DFT (PBEsol) run on OH-terminated amorphous SiO2 (4.1 OH nm⁻²), band of the O-H stretch of hydrogen-bonded OH bonded to Si (the highest in wavenumber of 3 such; one mode per cell) at the reacting site before the step O-H* + O-SiMe2(NMe2)* → (O)2SiMe2* + HNMe2 (earlier: SiMe2(NMe2)2 binds at O-H and loses NMe2 as HNMe2), lateral cell size 1.5 nm² (remark: not checked against measurements; one small patch, and a learned potential made the glass) finished: absolute IR intensity A per cell (E-field perpendicular to the surface) = 38 km/mol
rev-vdW-DF2 run on fully passivated Si(100)-2×1 with one OH on each dimer atom along one side of the row and one H on each along the other, band of the antisymmetric C-H stretch of CH3 bonded to Si (6 modes per cell) at the reacting site after the step O-H* + SiMe3(NMe2) → O-SiMe3* + HNMe2, lateral cell size 1.2 nm² (remark: not checked against measurements; the product may have lower forms) finished: absolute IR intensity A per cell (E-field perpendicular to the surface) = 16 km/mol
rev-vdW-DF2 run on β-Si3N4(0001) surface terminated with 6.0 NH2 and 6.0 NH per nm², band of the antisymmetric deformation of CH3 bonded to Si (4 modes per cell) at the reacting site after the step N-H* + SiMe2(NMe2)2 → N-SiMe2(NMe2)* + HNMe2, lateral cell size 1.5 nm² (remark: not checked against measurements; the product may have lower forms) finished: absolute IR intensity A per cell (E-field perpendicular to the surface) = 2.5 km/mol
r2SCAN+rVV10 run on hydroxylated m-HfO2(-111) (2.3 terminal OH and 2.3 μ-OH per nm²), band of the bend of OH bonded to Hf (one mode per cell) at the reacting site before the step O-H* + MoO2Cl2 → O-MoO2Cl* + HCl, lateral cell size 1.3 nm² (remark: not checked against measurements) finished: absolute IR intensity A per cell (E-field perpendicular to the surface) = 23 km/mol
rev-vdW-DF2 run on Co(0001), with a full layer of H in fcc hollows, band of the in-plane vibration of H bonded to three Co (the 2nd highest in wavenumber of 4 such; 19 modes per cell), lateral cell size 0.8 nm² (remark: not checked against measurements) finished: absolute IR intensity A per cell (E-field perpendicular to the surface) = 0.8 km/mol